Calculated properties

BeCu₂SiTe₄ in I-42m, gap: HSE06, wavelength: 589, thickness: 500 | r2SCAN with spin-orbit coupling, by independent particles and with the shift to HSE06's gap | spread of the onset of absorption between polarisations with spin-orbit coupling 0.13 eV | absorption coefficient at 589 nm with spin-orbit coupling 10.49 per μm | limiting solar efficiency of a film 500 nm thick with spin-orbit coupling 16.7 % | electronic permittivity by independent particles with spin-orbit coupling 9.87